Q: What does PBEsol give for Li3OCl (Pm-3m)?
A: The lattice constant a is 3.841 angstrom.
Experimentally, it has a = 3.91 Å (antiperovskite).

Q: What does r2SCAN give for Al2BAs3 (P3m1)?
A: The lattice constant a is 3.795 angstrom and the lattice constant c is 19.11 angstrom.

Q: What does r2SCAN give for an ultrathin sheet of W3NbS4Se4?
A: The lattice constant a is 6.611 angstrom, the b lattice parameter is 11.42 angstrom, the average distance from each atom to its closest neighbor is 2.454 angstrom, the z_max − z_min of the atomic positions is 3.428 angstrom and the S–neighbour distance averaged over the 3 closest atoms is 2.417 angstrom.

Q: What does PBEsol give for Al4CuRu (I422)?
A: The lattice constant a is 5.945 angstrom, the lattice constant c is 5.113 angstrom, the ρ_calc is 5.009 g cm⁻³, the average distance from each atom to its closest neighbor is 2.544 angstrom and the shortest nearest-neighbor distance is 2.544 angstrom.